First-principles data

formula	case	method	remark	segregation energy from the film's middle (negative if favorable) [eV per Si]
freestanding (010)-oriented Hf₀.₅Zr₀.₅O₂ thin film 6 cation layers thick, cut from the ferroelectric orthorhombic Pca2_1 phase	polar axis c, Hf and Zr in alternate planes, 2×1 cell, bare, doped with 1 Si for Hf per 53 Å² cell, dopants in the second cation layer	one-shot HSE06 on r2SCAN+rVV10 orbitals and geometries	the same calculation in r2SCAN+rVV10 missed its lab check	-1.002
freestanding (111)-oriented ZrO₂ thin film 6 cation layers thick, cut from the ferroelectric orthorhombic Pca2_1 phase	polar axis c, with 1 × (OH⁻ added on the positive face and H⁺ added on the negative face), doped with 1 Si for Zr per 46 Å² cell, dopants in the outermost cation layer at the polarization's negative face	LDA on r2SCAN+rVV10 geometries	the same calculation in r2SCAN+rVV10 missed its lab check; includes a lasting rearrangement of the host	-1.465